{"compound": "ordered LiGa0.5Al0.5O2(0 1 0) surface", "space_group": "C2/m", "system": "4.3 Å film", "method": "MACE-MPA-0 (machine-learned potential)", "surface energy γ [J m-2]": 1.77}
{"compound": "Bh PtCo(11-20) surface", "system": "8.0 Å film", "method": "PET-OMat-S (machine-learned potential)", "surface energy γ [J m-2]": 2.24}
{"compound": "TiGeSi", "space_group": "Fdd2", "system": "(010) surface, 8.6 Å film", "method": "PBEsol", "surface energy γ [J m-2]": 1.97}
{"compound": "SnSi3CGe3(0 1 0) surface", "space_group": "Cm", "system": "3.8 Å film", "method": "PBEsol", "surface energy γ [J m-2]": 0.98}
{"compound": "AuPt3(1 1 1) surface", "space_group": "Pm-3m", "system": "9.3 Å film", "method": "PBEsol", "remark": "doubtful: it includes the strain energy of another functional's geometry", "surface energy γ [J m-2]": 1.68}
{"compound": "Mo", "space_group": "Im-3m", "system": "(110) surface, 6.6 Å film", "observed": "Mo (Im-3m): mean surface energy 1.96 J/m² (at melting point)", "method": "PBEsol", "surface energy γ [J m-2]": 3.20}
{"compound": "Hf3Sb(0001) surface", "space_group": "P63/mmc", "system": "5.1 Å film", "method": "PBEsol", "remark": "doubtful: it includes the strain energy of another functional's geometry", "surface energy γ [J m-2]": 1.40}
{"compound": "InTe", "space_group": "Fm-3m", "system": "(001) surface, 15.7 Å film", "method": "rVV10", "surface energy γ [J m-2]": 0.38}